## monoclinic InSbSe [No. 8]
r²SCAN+rVV10 results
electron mass within layers: 0.18 m_e
electron density of states mass: 0.34 m_e
effective density of conduction states at 300 K: 5e+18 per cm³
distance to the next conduction band: 0.84 eV
hole mass: 0.50 m_e
hole mass within layers: 1.2 m_e